a-In-Ga-O (cation ratio In:Ga = 1:5), O atom (bonded to 1 In and 2 Ga; 3.09 Å from the defect) at an O vacancy holding one H (charge -1; as H on metal; the missing O was bonded to 1 In and 2 Ga; nearest metals In at 1.8 Å, Ga at 2.0 Å, Ga at 2.2 Å, Ga at 3.3 Å and Ga at 3.5 Å)
functional: HSE06 on r2SCAN geometries
remark: such values missed their lab check; a learned potential made the glass; metals trap two of the electrons, and in HSE06 such forms are almost never as stable as charge +1
quadrupole coupling C_Q of ¹⁷O: 4.35 MHz

a-In-Ga-O (cation ratio In:Ga = 3:1), O atom (bonded to 4 In; to 3 In without the defect; 3.75 Å from the defect) at interstitial H (charge -1; as a hydroxyl; nearest metals Ga at 2.4 Å, In at 2.4 Å, In at 2.5 Å, In at 2.7 Å and In at 3.5 Å)
functional: LAK on r2SCAN geometries
remark: such values missed their lab check; a learned potential made the glass; metals trap two of the electrons, and in HSE06 such forms are almost never as stable as charge +1; includes a lasting rearrangement of the glass
quadrupole coupling C_Q of ¹⁷O: 3.70 MHz

amorphous oxide with a metal composition of In:Ga:Zn = 2:1:3, O atom (bonded to 2 In and 2 Zn; to 3 In and 1 Zn without the defect; 3.87 Å from the defect) at an O vacancy (charge +2; the missing O was bonded to 1 In and 3 Zn; nearest metals Zn at 1.9 Å, Zn at 2.1 Å, In at 2.5 Å, Zn at 2.6 Å and Zn at 3.1 Å)
functional: r2SCAN
remark: such values missed their lab check; a learned potential made the glass
quadrupole coupling C_Q of ¹⁷O: 2.86 MHz
field-gradient asymmetry η: 0.22

amorphous In-Zn oxide (In:Zn = 5:1), O atom (bonded to 4 In; 3.15 Å from the defect) at interstitial H (charge -1; as H on metal; nearest metals In at 1.9 Å, In at 1.9 Å, In at 3.1 Å, In at 3.3 Å and Zn at 3.4 Å)
functional: LAK on r2SCAN geometries
remark: such values missed their lab check; a learned potential made the glass; usually not the lowest form at this charge
quadrupole coupling C_Q of ¹⁷O: -2.15 MHz

a-In-Ga-O (cation ratio In:Ga = 1:2), O atom (bonded to 1 In and 2 Ga at 1.81 to 2.19 Å), defect-free, melt-quenched sample 8
functional: r2SCAN
remark: such values missed their lab check; a learned potential made the glass
quadrupole coupling C_Q of ¹⁷O: 5.67 MHz
field-gradient asymmetry η: 0.35

amorphous Ga-Zn oxide (Ga:Zn = 1:5), O atom (bonded to 4 Zn; to 5 Zn without the defect; 3.94 Å from the defect) at interstitial H (charge -1; as a hydroxyl; nearest metals Zn at 2.4 Å, Zn at 2.5 Å, Zn at 2.5 Å, Zn at 2.8 Å and Zn at 3.1 Å)
functional: HSE06 on r2SCAN geometries
remark: such values missed their lab check; a learned potential made the glass; it may ionize in a larger cell; metals trap two of the electrons, and in HSE06 such forms are almost never as stable as charge +1; the sign means little, as η is near 1
quadrupole coupling C_Q of ¹⁷O: 3.56 MHz

a-Ga-Zn-O (cation ratio Ga:Zn = 1:1), O atom (bonded to 1 Ga and 2 Zn; 2.95 Å from the defect) at an O vacancy (charge 0; the missing O was bonded to 1 Ga and 2 Zn; nearest metals Ga at 1.5 Å, Zn at 1.6 Å, Zn at 1.7 Å, Zn at 3.5 Å and Zn at 3.6 Å)
functional: r2SCAN
remark: such values missed their lab check; a learned potential made the glass
quadrupole coupling C_Q of ¹⁷O: 5.39 MHz
field-gradient asymmetry η: 0.68

non-crystalline InGaZnO4 formed by cooling at 3 kelvin per picosecond, O atom (bonded to 1 In, 1 Ga and 1 Zn; 2.51 Å from the defect) at an O vacancy holding two H (charge +2; as one H on metal and a hydroxyl; the missing O was bonded to 2 In and 2 Zn; nearest metals In at 2.1 Å, In at 2.1 Å, Zn at 2.2 Å, Zn at 2.5 Å and Ga at 3.4 Å)
functional: r2SCAN
remark: such values missed their lab check; a learned potential made the glass
quadrupole coupling C_Q of ¹⁷O: 4.47 MHz
field-gradient asymmetry η: 0.19

amorphous oxide with a metal composition of In:Ga:Zn = 10:1:1, O atom (bonded to 3 In; 2.92 Å from the defect) at interstitial H (charge -1; as a hydroxyl; nearest metals Ga at 2.5 Å, In at 2.7 Å, In at 2.9 Å, In at 2.9 Å and In at 2.9 Å)
functional: HSE06 on r2SCAN geometries
remark: such values missed their lab check; a learned potential made the glass; metals trap two of the electrons, and in HSE06 such forms are almost never as stable as charge +1
quadrupole coupling C_Q of ¹⁷O: 4.09 MHz

amorphous oxide with a metal composition of In:Ga:Zn = 4:2:3, O atom (bonded to 1 In, 1 Ga and 1 Zn; 3.23 Å from the defect) at an O vacancy with one H 3.7 Å away (charge -1; as H on metal; the missing O was bonded to 1 In, 1 Ga and 2 Zn; the metals nearest to the vacant site are Zn at 1.6 Å, In at 2.0 Å, In at 2.2 Å, Zn at 2.3 Å and Ga at 3.0 Å)
functional: r2SCAN
remark: such values missed their lab check; a learned potential made the glass; it may ionize in a larger cell; metals trap two of the electrons, and in HSE06 such forms are almost never as stable as charge +1
quadrupole coupling C_Q of ¹⁷O: 5.85 MHz
field-gradient asymmetry η: 0.18

amorphous In-Ga oxide (In:Ga = 2:1), O atom (bonded to 3 In and 1 Ga; 2.86 Å from the defect) at an O vacancy (charge 0; the missing O was bonded to 2 In and 2 Ga; nearest metals Ga at 1.6 Å, In at 2.1 Å, Ga at 2.2 Å, In at 2.4 Å and Ga at 3.4 Å)
functional: r2SCAN
remark: such values missed their lab check; a learned potential made the glass; the structure isn't a minimum in HSE06
quadrupole coupling C_Q of ¹⁷O: -2.59 MHz
field-gradient asymmetry η: 0.72

amorphous oxide with a metal composition of In:Ga:Zn = 1:4:1, O atom (bonded to 2 Ga and 1 Zn; 2.61 Å from the defect) at interstitial H (charge -1; as H on metal; nearest metals Ga at 1.6 Å, Zn at 1.8 Å, Ga at 2.8 Å, Ga at 2.9 Å and In at 3.1 Å)
functional: LAK on r2SCAN geometries
remark: such values missed their lab check; a learned potential made the glass; usually not the lowest form at this charge; includes a lasting rearrangement of the glass
quadrupole coupling C_Q of ¹⁷O: 4.30 MHz

amorphous oxide with a metal composition of In:Ga:Zn = 1:3:6, O atom (bonded to 2 In and 1 Ga; 2.74 Å from the defect) at an O vacancy holding two H (charge 0; as two H on metals; the missing O was bonded to 2 Ga and 1 Zn; nearest metals Ga at 1.8 Å, Ga at 1.9 Å, Zn at 2.5 Å, Ga at 2.6 Å and Zn at 3.2 Å)
functional: r2SCAN
remark: such values missed their lab check; a learned potential made the glass
quadrupole coupling C_Q of ¹⁷O: 3.97 MHz
field-gradient asymmetry η: 0.31

amorphous In-Ga-Zn oxide (In:Ga:Zn = 3:2:1), O atom (bonded to 1 In, 1 Ga and 1 Zn; 3.33 Å from the defect) at an O vacancy holding one H (charge -1; as H on metal; the missing O was bonded to 1 In, 2 Ga and 1 Zn; nearest metals Ga at 1.8 Å, Ga at 2.2 Å, In at 2.5 Å, Ga at 3.0 Å and Zn at 3.2 Å)
functional: LAK on r2SCAN geometries
remark: such values missed their lab check; a learned potential made the glass; it may ionize in a larger cell; metals trap two of the electrons, and in HSE06 such forms are almost never as stable as charge +1; includes a lasting rearrangement of the glass; the sign means little, as η is near 1
quadrupole coupling C_Q of ¹⁷O: -4.28 MHz

amorphous oxide with a metal composition of In:Ga:Zn = 3:1:1, O atom (bonded to 4 In; 3.41 Å from the defect) at an O vacancy (charge +2; the missing O was bonded to 2 In and 1 Ga; nearest metals Ga at 1.8 Å, In at 2.0 Å, In at 2.5 Å, In at 3.4 Å and Zn at 3.5 Å)
functional: HSE06 on r2SCAN geometries
remark: such values missed their lab check; a learned potential made the glass; includes a lasting rearrangement of the glass; the sign means little, as η is near 1
quadrupole coupling C_Q of ¹⁷O: 0.88 MHz

a-In-Ga-O (cation ratio In:Ga = 1:1), O atom (bonded to 1 In and 2 Ga; 2.17 Å from the defect) at an O vacancy (charge +2; the missing O was bonded to 1 In and 3 Ga; nearest metals Ga at 2.2 Å, Ga at 2.3 Å, Ga at 2.3 Å, In at 2.7 Å and Ga at 3.0 Å)
functional: r2SCAN
remark: such values missed their lab check; a learned potential made the glass
quadrupole coupling C_Q of ¹⁷O: 5.24 MHz
field-gradient asymmetry η: 0.45